Computed values

clean Si(001)-2×1, band of the Si-C stretch of CH3 bonded to Si (mixed with the wag of SiH2 bonded to C and Si; one mode per cell) at the reacting site after the step SiH3CH3(g) → SiH2CH3* + H* (at the two atoms of one dimer (bare Si and bare Si)), 2.4 nm² cell / rev-vdW-DF2 (remark: not checked against measurements; the product may have lower forms) / absolute IR intensity A per cell (E-field perpendicular to the surface): 16 km/mol
a-SiO$_{2}$ (4.1 OH/nm²), band of the antisymmetric C-H stretch of CH3 bonded to N (the higher in wavenumber of 2 such; one mode per cell) at the reacting site before the step O-H* + O-SiMe2(NMe2)* → (O)2SiMe2* + HNMe2 (earlier: SiMe2(NMe2)2 binds at O-H and loses NMe2 as HNMe2), 1.5 nm² surface cell / r2SCAN+rVV10 (remark: not checked against measurements; one small patch, and a learned potential made the glass) / absolute IR intensity A per cell (E-field perpendicular to the surface): 1.4 km/mol